Calculated properties

[HISS] GdPd2Ge2 (space group Fmmm): N(E) within ~0.4 eV of E_F = 0.357 states/eV per atom, spin polarization near E_F = -6.52 %, maximum spin magnetic moment on a single atom = 7.132 μ_B
[MACE-MPA-0 (machine-learned potential)] Zn₂CdMgSe₄ (space group Cm), phosphorus atom occupying a selenium lattice site (next to 1 Cd, 1 Mg and 2 Zn), 1 out of 16: substitution energy E_sub = 1.36 eV
[OFR2] LaAlSiO5 (space group C2/c) (remark: doubtful): directionally averaged hole effective mass (harmonic mean) = 3.076 m_0
[BLYP] MnBa₃N₃ (space group P6₃/m), (0001) face, 13.6 Å thick film: WF = 0.82 eV